Simulation summary

## the reaction Al(CH3)2BrCl* → Al(CH3)2Br* + Cl* on Al-terminated γ-TiAl(110)
harmonic transition-state theory on r2SCAN+rVV10//rev-vdW-DF2 results
remark: the same calculation in rev-vdW-DF2 missed its lab check on barriers; no saddle, as the path falls straight to the products; the slab's lower magnetic state isn't used
log10 k_f(200 °C) in s⁻¹: 5.6
log10 k_f(300 °C) in s⁻¹: 6.7
log10 k_f(400 °C) in s⁻¹: 7.5
base-10 logarithm of the per-site reverse rate constant in s⁻¹ at 300 °C and unit coverages: 6.0

## W(C2H5)F3* → WF3* + C2H5* on W(110)
harmonic transition-state theory on rev-vdW-DF2 results
remark: this method missed its lab check on barriers
log10 k_f(200 °C) in s⁻¹: 7.8
log10 k_f(300 °C) in s⁻¹: 8.8
log10 k_f(400 °C) in s⁻¹: 9.4
base-10 logarithm of the per-site reverse rate constant in s⁻¹ at 300 °C and unit coverages: 4.4